With DFT-HSE06, we obtain for CsBa₃(N₃)Te₃ in P2/m a calculated electronic band gap of 2.51 eV.
With DFT-r2SCAN, we obtain for rutile MgF2 in P42/mnm a bulk elastic modulus of 105 GPa. Experimentally, it has a bulk modulus of 100.13 GPa (rutile, single crystal, 293 K, isothermal, Hill average from single-crystal constants, ultrasonic pulse).
With DFT-r2SCAN, we obtain for Al2O3: the α-Al2O3(0001) surface with 2 F and 2 H added, structure 6f907d an energy referenced to the starting point of -0.38 eV.
With r2SCAN+rVV10, we obtain for BaPdSn₃(112) in I4mm a specific surface energy of 0.80 J m-2.
Calculations on RbCdCl3 in Pnma with DFT-HSE06 yield a calculated minimum vertical gap between the valence and conduction bands of 5.23 eV.
Calculations on HfO2: monoclinic HfO2 with 1 Ti and 2 H added, and 1 Hf removed, structure a39b1f with PBEsol yield an energy referenced to the starting point of -0.03 eV.
Calculations on ZrPd₂P₂ in P-3m1 with DFT-r2SCAN yield an E_f of -0.90 eV/atom.
With LDA, we obtain for ZrN/HfO₂/SiO₂ (t_HfO₂ = 1.8 nm, t_SiO₂ = 0.7 nm, cap plane: 1 Al + 1 Y) a threshold gate voltage of -0.661 V, a channel carrier density ns of 22.7 10¹²/cm², an effective work function (EWF) of 3.54 eV and an interfacial separation energy of 5.51 J m-2.
Calculations on Ta₂Ir₃B₅(101) in Imm2 with RPBE yield an adsorption energy of atomic carbon at the GGA-RPBE level of 2.01 eV, an adsorption energy of atomic oxygen at the GGA-RPBE level of -0.77 eV and a RPBE adsorption energy of C relative to that of O of 2.77 eV.
With rev-vdW-DF2, we obtain for tin(IV) dichloride difluoride (SnCl₂F₂) in I4/mmm an E_f of -1.78 eV/atom.
Calculations on Li₂Er₄H₄S₅ in R-3m with DFT-PBEsol (remark: 4f levels left out) yield a calculated electronic band gap of 1.66 eV.
Calculations on InHf₃N₂ in P6₃/mmc (no spin) with DFT-r2SCAN yield a D_calc of 12.53 g/cm³, an E_coh of 6.55 eV/atom and a DOS at the Fermi level of 0.391 per eV per atom.
With HSE06+D3, we obtain for Tl2ZnSe2 in P-4m2 a magnetic moment of 0.00 μB per atom.
Calculations on ScRe in P4/nmm with DFT-PBE yield an E_f of -0.13 eV/atom.
With DFT-PBE, we obtain for the (100) surface of cubic antiperovskite Ba3SbN in Pm-3m a specific surface energy of 0.50 J m-2.
Calculations on Cs₄Bi₅Te₁₀(0001) in R-3m with DFT-r2SCAN yield a work function of 5.97 eV.